DFT results

Ag9Cu (space group P4/m), (110) face, slab thickness = 9.0 Å | SCAN+rVV10 (remark: doubtful: it includes the strain energy of another functional's geometry) | specific surface energy: 1.40 J m-2
Cs2Cu2SSe (space group Amm2), (010) surface, 5.4 Å film | DFT-PBEsol | ionisation energy: 2.25 eV
Ta4AlS8 (space group F-43m) | SevenNet-l3i5 (machine-learned potential) | polycrystalline shear modulus in the Voigt-Reuss-Hill approximation: 33.49 GPa | modulus of elasticity (Hill average): 88.23 GPa | single-crystal elastic constant C11: 120.5 GPa | single-crystal elastic constant C12: 60.36 GPa | single-crystal elastic constant C44: 35.98 GPa | VRH Poisson's ratio: 0.317
Cd2SnO4 (space group C2/m) | DFT (LDA) (remark: without LO-TO splitting) | ω_max(Γ): 633 1/cm